At the PBEsol on HSE06 geometries level, a Si vacancy (charge 0; 2.1 Å into the Si from the interface; nearest its centre are Si at 0.8 Å, Si at 2.1 Å and O at 2.2 Å) in a stack of 1.5% biaxially tensile-strained SiO$_{2}$/Si(001) stack (remark: atoms' shifts narrowly missed their lab check; one small model of the interface; atoms move off their sites) shows an initial-state Si 2p BE with the defect minus that without it, for one atom 0.8 Å from the defect center of 0.43 eV, an initial-state Si 2p BE with the defect minus that without it, for one atom 2.1 Å from the defect center of -0.29 eV, an initial-state O 1s BE with the defect minus that without it, for one atom 2.2 Å from the defect center of -0.29 eV, an initial-state Si 2p BE with the defect minus that without it, for one atom 2.2 Å from the defect center of -0.14 eV, an initial-state O 1s BE with the defect minus that without it, for one atom 2.4 Å from the defect center of -0.54 eV and an initial-state Si 2p BE with the defect minus that without it, for one atom 2.5 Å from the defect center of -0.34 eV.